{"compound": "Hf2RuNi intermetallic", "space_group": "P4/mmm", "method": "LDA", "density of states within about 0.2 eV of the Fermi level [states/eV per atom]": 0.693, "mean Fermi velocity [10⁵ m/s]": 4.086}
{"compound": "Au3Zn intermetallic", "space_group": "Pm-3m", "method": "r2SCAN+rVV10", "density of states within about 0.2 eV of the Fermi level [states/eV per atom]": 0.300, "mean Fermi velocity [10⁵ m/s]": 10.58}
{"compound": "TaMoS2Te2", "space_group": "P3m1", "method": "rev-vdW-DF2", "density of states within about 0.2 eV of the Fermi level [states/eV per atom]": 0.606}
{"compound": "TiBiFe2O6", "space_group": "R3", "system": "at 1.5 GPa", "method": "GGA-PBEsol", "remark": "not the ground state", "density of states within about 0.2 eV of the Fermi level [states/eV per atom]": 0.571, "spin polarisation near the Fermi level [%]": -98.12, "largest spin moment on one atom [μB]": 3.495}
{"compound": "TaNbAsP", "space_group": "Imm2", "system": "under +6.75% shear between [001] and [010]", "method": "r²SCAN", "remark": "doubtful", "density of states within about 0.2 eV of the Fermi level [states/eV per atom]": 0.099}
{"compound": "HfSnSe2Te2", "space_group": "Pm", "system": "-2.4% (100) biaxial strain", "method": "rev-vdW-DF2", "density of states within about 0.2 eV of the Fermi level [states/eV per atom]": 0.255, "energy relative to the unstrained cell [meV/atom]": 9.063, "mean in-plane stress, positive in tension [GPa]": -2.176}
{"compound": "TiVAl2", "space_group": "Pmmm", "system": "on the lattice of TiVSi2", "method": "GGA-PBEsol", "density of states within about 0.2 eV of the Fermi level [states/eV per atom]": 0.748, "mean Fermi velocity [10⁵ m/s]": 3.771}
{"compound": "Cr2AlAs (chromium aluminum arsenide)", "space_group": "P2_1", "system": "-3% (100) biaxial strain", "method": "GGA-PBEsol", "density of states within about 0.2 eV of the Fermi level [states/eV per atom]": 1.026, "spin polarisation near the Fermi level [%]": 2.08, "largest spin moment on one atom [μB]": 0.167, "mean in-plane stress, positive in tension [GPa]": -9.901}
{"compound": "NbSi3C2Ge2", "space_group": "P3m1", "system": "under 6 GPa", "method": "rev-vdW-DF2", "density of states within about 0.2 eV of the Fermi level [states/eV per atom]": 0.454}
{"compound": "PtTl4 intermetallic", "space_group": "Im-3m", "system": "under 2 GPa", "method": "GGA-PBE", "density of states within about 0.2 eV of the Fermi level [states/eV per atom]": 0.613}
{"compound": "HfTi3VN5", "space_group": "Cm", "system": "-1% biaxial strain in the (100) plane", "method": "r²SCAN", "density of states within about 0.2 eV of the Fermi level [states/eV per atom]": 0.401, "energy relative to the unstrained cell [meV/atom]": 3.658, "mean in-plane stress, positive in tension [GPa]": -5.659}
{"compound": "Ti2CdP2 (titanium cadmium phosphide)", "space_group": "P4mm", "system": "under 10 GPa", "method": "revPBE", "density of states within about 0.2 eV of the Fermi level [states/eV per atom]": 0.865}
{"compound": "HfZrW2Mo2 intermetallic", "space_group": "Imm2", "method": "LDA", "density of states within about 0.2 eV of the Fermi level [states/eV per atom]": 0.483}
{"compound": "FeB-type TiSi", "system": "ε = +1.6% along [010], all other strain components zero", "method": "LAK", "density of states within about 0.2 eV of the Fermi level [states/eV per atom]": 0.264}
{"compound": "Ca2TiVO6 (calcium titanium vanadium oxide)", "space_group": "P4/mmm", "system": "using the Sr2TiVO6 cell parameters", "method": "r²SCAN", "density of states within about 0.2 eV of the Fermi level [states/eV per atom]": 0.190, "spin polarisation near the Fermi level [%]": 99.71, "largest spin moment on one atom [μB]": 0.981}
{"compound": "SiC", "space_group": "P-6m2", "method": "GGA-PBE", "density of states within about 0.2 eV of the Fermi level [states/eV per atom]": 0.285, "mean Fermi velocity [10⁵ m/s]": 10.74}
{"compound": "CrMoN2 (chromium molybdenum nitride)", "space_group": "Pmm2", "system": "(001) biaxial strain, ε∥ = -1.5%, ε⊥ = 0", "method": "r²SCAN", "density of states within about 0.2 eV of the Fermi level [states/eV per atom]": 0.574, "mean Fermi velocity [10⁵ m/s]": 3.755}
{"compound": "HfTaMoSi6 (hafnium tantalum molybdenum silicide)", "space_group": "P2", "method": "SCAN", "density of states within about 0.2 eV of the Fermi level [states/eV per atom]": 0.272}
{"compound": "RuNiCu2 intermetallic", "space_group": "R3m", "method": "GGA-PBE", "density of states within about 0.2 eV of the Fermi level [states/eV per atom]": 0.996, "mean Fermi velocity [10⁵ m/s]": 3.250, "Drude plasma energy (mean over directions) [eV]": 5.547, "Drude plasma energy (in the basal plane) [eV]": 5.881, "Drude plasma energy (along c) [eV]": 4.812, "resistivity times mean free path, ρλ (mean over directions) [10⁻¹⁶ Ω m²]": 7.448}
{"compound": "TiPbS2Se2", "space_group": "P3m1", "method": "LDA", "density of states within about 0.2 eV of the Fermi level [states/eV per atom]": 0.330}
{"compound": "1T-PtSe2", "space_group": "P-3m1", "system": "-1.5% (0001) biaxial strain", "method": "LDA", "density of states within about 0.2 eV of the Fermi level [states/eV per atom]": 0.251, "mean Fermi velocity [10⁵ m/s]": 4.798, "energy relative to the unstrained cell [meV/atom]": 6.094, "mean in-plane stress, positive in tension [GPa]": -3.253}
{"compound": "LaIrP (lanthanum iridium phosphide)", "space_group": "I4_1md", "system": "-2.25% (110) biaxial strain", "method": "rev-vdW-DF2", "density of states within about 0.2 eV of the Fermi level [states/eV per atom]": 0.683, "energy relative to the unstrained cell [meV/atom]": 15.14, "mean in-plane stress, positive in tension [GPa]": -5.187}
{"compound": "AuCuSn2 intermetallic", "space_group": "Pmma", "system": "ε = +3% along [010], all other strain components zero", "method": "GGA-PBE", "density of states within about 0.2 eV of the Fermi level [states/eV per atom]": 0.376, "energy relative to the unstrained cell [meV/atom]": 5.280, "uniaxial stress, positive in tension [GPa]": 2.612}
{"compound": "Pt2AgNiSi4 (platinum silver nickel silicide)", "space_group": "Pm", "method": "GGA-PBEsol", "density of states within about 0.2 eV of the Fermi level [states/eV per atom]": 0.364}
{"compound": "delafossite PtCoO2", "system": "ε = -4.5% along [11-20], all other strain components zero", "method": "r²SCAN", "density of states within about 0.2 eV of the Fermi level [states/eV per atom]": 0.132, "uniaxial stress, positive in tension [GPa]": -20.66}
{"compound": "Cs2PdF4 (cesium palladium fluoride)", "space_group": "I4/mmm", "system": "using the Cs2CuF4 cell parameters", "method": "GGA-PBE", "density of states within about 0.2 eV of the Fermi level [states/eV per atom]": 0.262}
{"compound": "Ba2AsNbO6", "space_group": "P4/mmm", "method": "r2SCAN+rVV10", "remark": "doubtful", "density of states within about 0.2 eV of the Fermi level [states/eV per atom]": 0.068}
{"compound": "NbPbC2 (niobium lead carbide)", "space_group": "P-3m1", "method": "GGA-PBE", "density of states within about 0.2 eV of the Fermi level [states/eV per atom]": 0.358}
{"compound": "C15 ZrZn2", "space_group": "Fd-3m", "method": "LDA", "density of states within about 0.2 eV of the Fermi level [states/eV per atom]": 1.231}
{"compound": "LiLaZn4Ge4 (lithium lanthanum zinc germanide)", "space_group": "P4mm", "system": "ε = +3% along [110], all other strain components zero", "method": "GGA-PBEsol", "density of states within about 0.2 eV of the Fermi level [states/eV per atom]": 0.204, "energy relative to the unstrained cell [meV/atom]": 4.256, "uniaxial stress, positive in tension [GPa]": 2.883}
{"compound": "NbCrAlC (niobium chromium aluminum carbide)", "space_group": "P6_3mc", "method": "GGA-PBEsol", "density of states within about 0.2 eV of the Fermi level [states/eV per atom]": 0.539}
{"compound": "V2N", "space_group": "I41/amd", "system": "+3.38% shear strain between [110] and [001]", "method": "GGA-PBE", "density of states within about 0.2 eV of the Fermi level [states/eV per atom]": 0.878}